Simulation summary

With DFT-r2SCAN, we obtain for Pt7Sn in Fm-3m a Poisson's ratio (Hill) of 0.403, a longitudinal wave velocity of the polycrystalline aggregate of 4.018 km/s, a polycrystalline transverse sound velocity of 1.622 km/s and a Debye temperature from elastic constants of 217.7 K.
Calculations on BeHg4S5 in R3m with PET-OMat-S (machine-learned potential) yield a lowest zone-centre optic mode frequency (negative when imaginary) of 21.56 1/cm.